Calculated properties

Crystal  Symmetry  Method  Shortest Pt–Se distance [Å]  Shortest Nb–Se distance [Å]
Nb2PtSe6  C2/m  r2SCAN+rVV10  2.45  2.61